Crystal & Space group & Theory & Result \\
\hline
rhombohedral Ni$_3$RhY$_2$ & R-3m & r2SCAN & DOS at E$_F$ 0.98 per eV per atom \\
tetragonal CoGa$_2$Mn & P4/mmm & r2SCAN & log-log slope of magnetic moment versus volume 1.84; bulk modulus under hydrostatic loading 116 GPa \\
monoclinic GaSn$_3$Sr & C2/m & r2SCAN & minimum Ga–Ga interatomic distance 2.57 Å; first-neighbor distance r(Ga–Sn) 2.88 Å; minimum Sn–Sn interatomic distance 2.93 Å; first-neighbor distance r(Sr–Sn) 3.37 Å \\
orthorhombic Cl$_4$CsTl$_3$ & Cmmm & r²SCAN+rVV10 & effective electron mass in the c direction 0.34 m_e; electron m* (∥ a) 0.34 m_e; electron effective mass along b 1.6 m_e \\
YMnO3 & P21/c & r²SCAN+U & first-neighbor distance r(Mn–O) 1.92 Å; first-neighbor distance r(Y–O) 2.22 Å \\
cubic Ba$_2$LuO$_6$Ru & Fm-3m & r²SCAN shifted to the HSE06 gap & n(0) 2.30; high-frequency dielectric constant 5.30; real part of the complex refractive index at 589 nm 2.47; direct optical absorption onset E$_{onset}$ at 1 μm⁻¹ 2.90 eV; computed blueshift of the absorption onset from the bandgap 0.71 eV; direct optical absorption onset E$_{onset}$ at 10 μm⁻¹ 2.97 eV \\
orthorhombic GaPdSn & Pnma & r2SCAN & DOS at E$_F$ 0.34 per eV per atom \\
Y2Cu4ZnGe3 & P-4m2 & r2SCAN & ρ × λ (worst axis) 20.9 ×10⁻¹⁶ Ω m² \\